DFT results

Compound; Space group; Case; Functional; Remark; Result
periclase (MgO); -; O_i center, charge -1, spin 1/2, about D3d symmetry, nucleus: Mg with 6 O at 2.11 to 2.17 Å, 2.63 Å from the atom with the most spin, mean of 2 alike; DD-PBE0 on HSE06 geometries; this charge is never the stable one; "quadrupole coupling eQVzz/h of ²⁵Mg 2.49 MHz; net spin on the atom (in its Voronoi cell) 0.003 electrons"
C; Fd-3m; Mg on C's site, charge +1, spin 3/2, about Td symmetry, nucleus: Mg with 12 C at 1.87 to 2.56 Å, part of the defect, 1.87 Å from the atom with the most spin; HSE; -; "quadrupole coupling eQVzz/h of ²⁵Mg 0.00 MHz; net spin on the atom (in its Voronoi cell) 0.193 electrons; net s spin on the atom (in its PAW sphere) -0.015 electrons; net p spin on the atom (in its PAW sphere) 0.124 electrons; net d spin on the atom (in its PAW sphere) 0.056 electrons"
InGaZnO4; P2/m; Mg on Zn's site next to interstitial F, Ga and Zn ordered in rows, charge 0, spin 1/2, about C1 symmetry, nucleus: Mg with 1 F at 1.88 Å and 5 O at 1.96 to 2.18 Å, part of the defect, 2.18 Å from the atom with the most spin; PBEsol on HSE06 geometries; a lower, rearranged state exists; "quadrupole coupling eQVzz/h of ²⁵Mg -9.80 MHz; net spin on the atom (in its Voronoi cell) 0.002 electrons"
diamond cubic Si; Fd-3m; Mg on Si's site, charge +1, spin 3/2, about Td symmetry, nucleus: Mg with 4 Si at 2.59 to 2.62 Å, part of the defect and with the most spin; DD-PBE0 on HSE06 geometries; -; "quadrupole coupling eQVzz/h of ²⁵Mg 0.00 MHz; net spin on the atom (in its Voronoi cell) 0.297 electrons"